First-principles data

Formula & Space group & Case & Functional & Remark & Result \\
\hline
tetragonal ordered InAu$_2$Sb$_{0.5}$As$_{0.5}$ & I4/mmm & - & AM05 & doubtful & density of states N(E) averaged over approximately E$_F$ ± 0.2 eV 0.440 states/eV per atom \\
tetragonal InAg$_2$SbSe$_4$ & I$\bar{4}$m2 & +0.5% isotropic strain within the (001) plane & HSE06 & - & density of states N(E) averaged over approximately E$_F$ ± 0.2 eV 0.162 states/eV per atom \\
tetragonal PdZrSc$_2$ & P4/mmm & +1% isotropic strain within the (001) plane & r2SCAN & doubtful: the average over energy may be far from the value at the Fermi level itself, and can even change the other way & density of states N(E) averaged over approximately E$_F$ ± 0.2 eV 1.062 states/eV per atom \\
cubic Ag & Fm$\bar{3}$m & -1.5% isotropic strain within the (110) plane & MS-B86bl & - & density of states N(E) averaged over approximately E$_F$ ± 0.2 eV 0.260 states/eV per atom; mean magnitude of the group velocity on the Fermi surface 14.38 10⁵ m/s; average in-plane stress (tensile positive) -2.641 GPa \\
PdAu2 & C2/m & - & TPSS & - & density of states N(E) averaged over approximately E$_F$ ± 0.2 eV 0.359 states/eV per atom \\
orthorhombic AlZnBa$_2$ & Imm2 & biaxially strained by -2.25% in the (100) plane, cell otherwise fixed & r2SCAN & doubtful: the k-mesh, or the interpolation on it, may be too coarse & density of states N(E) averaged over approximately E$_F$ ± 0.2 eV 0.750 states/eV per atom; mean magnitude of the group velocity on the Fermi surface 3.805 10⁵ m/s; total energy per atom referenced to zero strain 7.665 meV atom⁻¹ \\
rhombohedral Ba$_4$O$_3$ & R$\bar{3}$m & - & r2SCAN & - & density of states N(E) averaged over approximately E$_F$ ± 0.2 eV 0.363 states/eV per atom \\
La6C2BiSb & Fm-3m & - & WC & - & density of states N(E) averaged over approximately E$_F$ ± 0.2 eV 0.742 states/eV per atom; arithmetic mean of the Voigt and Reuss shear moduli 41.22 GPa; aggregate Young's modulus Y (VRH) 103.1 GPa; elastic constant C$_{11}$ 138.2 GPa; elastic constant C$_{12}$ 34.13 GPa; elastic constant C$_{44}$ 35.25 GPa \\